Calculated properties

Q: What does PET-MAD-S 1.6 (machine-learned potential) give for a neutral Zn-on-Pd antisite in L10 PdZn (space group P4/mmm) (32-atom cell, Zn-rich)?
A: The formation energy is 0.04 eV.

Q: What does MACE-MPA-0 (machine-learned potential) give for a neutral O vacancy in TiO2 (space group P6222) (27-atom cell, O-rich)?
A: The formation energy is 5.58 eV.

Task: estimate the TPSS result for a neutral vacant Ru site in B2 ruthenium aluminide (space group Pm$\bar{3}$m) (Al-rich case, periodic cell with 32 atoms) (remark: doubtful: it includes the strain energy of another functional's geometry).
Answer: formation energy 0.57 eV

Q: What does PBE give for a neutral vacant O site in cubic spinel cadmium indate (28-atom simulation cell, with respect to the elemental phases)?
A: The formation energy is 3.51 eV.

Task: estimate the PBEsol result for a neutral vanadium antisite on the Zr site in C15 V$_{2}$Zr (V-rich case, periodic cell with 24 atoms).
Answer: formation energy 0.61 eV

Q: What does PBEsol give for a neutral Ga-on-In antisite (site 1 of 4) in In2GaP3 (space group P3m1) (36-atom cell, from the pure elements)?
A: The formation energy is -0.41 eV.

Task: estimate the MACE-MPA-0 (machine-learned potential) result for a neutral Nb-on-Ta antisite in TaNb2N3 (space group P-6m2) (24-atom cell, from the pure elements).
Answer: formation energy 0.04 eV

Q: What does PBE give for a neutral vacant C site (site 2 of 3) in trigonal SnSi$_{5}$C$_{6}$ (space group P31m) (36-atom simulation cell, with respect to the elemental phases)?
A: The formation energy is 3.54 eV.